Simulation summary

With r²SCAN with HSE06 band edges, we obtain for beryllium replacing boron in okayamalite (Ca2SiB2O7) (remark: further charges may be stable) an unpaired-spin count for q = 0 of 1 and an unpaired-spin count for q = -1 of 0.00.
With DFT-HSE06, we obtain for the arsenic–vacancy complex (As(Si)–V(Si)) in 4H-SiC (remark: As_Si–v_Si(0) can rearrange into a lower defect; As_Si–v_Si can rearrange into a lower defect; another spin is within 0.1 eV) a net spin moment at charge 0 of 3 Bohr magnetons.